Within r2SCAN, L21 MnRu2Ge is found to have a ΔE_f of -0.35 eV per atom.

SiPOF5 (space group #11) was studied in r²SCAN+rVV10, where its ΔE_f equals -2.87 eV per atom.

Within r2SCAN, cubic perovskite strontium titanium trioxide is found to have a ΔE_f of -3.47 eV per atom. Measurements on SrTiO3 (Pm-3m) find a formation enthalpy of -1684 kJ/mol (cubic).

K2GeTe4 (space group Pnma) was studied in r2SCAN, where its ΔE_f equals -0.66 eV per atom.

Al7GaN8 (space group #8) was studied in HSE06, where its ΔE_f equals -1.39 eV per atom.

Zn3Ag (space group #25) was studied in r2SCAN, where its ΔE_f equals -0.03 eV per atom. Experimentally, Zn3Ag (P63/mmc) has a formation enthalpy of -21.8 kJ/mol (298 K).

AlCaAsO4 (space group #37) was studied in r2SCAN, where its ΔE_f equals -2.63 eV per atom.

YMgAu2 (space group Fm-3m) was studied in r2SCAN, where its ΔE_f equals -0.81 eV per atom.